Simulation summary

[r2SCAN] trigonal Rb3Cs3TeSe5 (space group P31m), 1 + 1 superlattice: strong-absorption edge at α = 10 × 10⁴ cm⁻¹ = 3.340 eV, reflectance at 589 nm = 12.21 %, index of refraction n for 589 nm light = 2.074, imaginary refractive index (589 nm) = 0.019, index of refraction n for 193 nm light = 1.265, imaginary refractive index (193 nm) = 1.105
[r2SCAN] Mo4Rh2CoNi (space group P21/m), 2 + 2 superlattice (remark: doubtful: the average over energy may be far from the value at the Fermi level itself, and can even change the other way): density of states within about 0.4 eV of the Fermi energy = 0.775 states/eV per atom
[MS0] orthorhombic Ir2YLaAs2 (space group Pmm2), 2 + 2 superlattice: volume = 20.9 Å^3/atom
[MEAM (force field)] orthorhombic NiCoMn2 (space group Cmmm): Hill shear modulus = 60.89 GPa, Hill-averaged Young's modulus = 162.8 GPa, highest Gamma-point phonon wavenumber of the calculated cell = 271.6 cm-1, ν (Hill average) = 0.337, longitudinal wave velocity of the polycrystalline aggregate = 5.512 km s⁻¹, transverse wave speed cT in a polycrystalline solid = 2.732 km s⁻¹